Computed values

r2SCAN+rVV10 run on NH2/NH-terminated a-Si3N4 (4.3 NH2 nm⁻², 4.3 NH nm⁻²), etch step (*N)2(*NH)SiF + HF(g) + NH3(g) → (*N)2SiF2 + *NH2 + NH3(g) (HF breaking the Si-N back bond (to *NH), with NH3 as the proton's relay), Si site with initial bond lengths Si-F 1.61 Å and Si-N 1.70, 1.78, 1.82 Å, breaking the 1.70 Å bond, 1.16 nm² cell (remark: one patch of a glass that a learned potential made; one site of one small amorphous model; other bonds change too; the saddle covers only a later part of the step; the saddle may be that of another motion; the surface is metastable, as it has a lower form) finished: Si-F distance at the transition state (a bond that the reaction forms) = 1.63 Å, N···H distance in the TS, shorter of the two bonds that form = 1.00 Å, transition-state N-H distance, longer of the two bonds made = 1.01 Å, scissile F–H bond length in the transition structure = 5.94 Å, scissile N–H bond length in the transition structure = 5.30 Å, scissile Si–N bond length in the transition structure = 2.94 Å
r2SCAN+rVV10 run on Si(110) with a single hydrogen atom chemisorbed on each first-layer silicon atom, etch step (*Si)(*SiH)2Si• + CH2F2(g) → (*Si)(*SiH)2SiF + CH2F(g) (the dangling bond taking F from CH2F2), cell area 1.25 nm² finished: Si-F distance at the transition state (a bond that the reaction forms) = 2.03 Å, scissile F–C bond length in the transition structure = 1.70 Å, lower limit on the imaginary-mode frequency ν_i at the saddle point = 710 cm-1